Simulation summary

1. intermetallic VMo$_2$Cr$_3$ [Cmmm]: r2SCAN magnetic moment per atom 0.13 μB/atom